Computed values

Task: estimate the r2SCAN result for wurtzite GaN co-doped with Mg (16.7% of cation sites) and Hf (16.7% of cation sites) ((0001) film, +2% biaxial strain, one Ga32Mg8Hf8N48 SQS) (remark: the same calculation in r2SCAN+rVV10 missed its lab check).
Answer: high-frequency relative permittivity ε_∞ perpendicular to c 5.64 and electronic dielectric constant along [0001] 5.79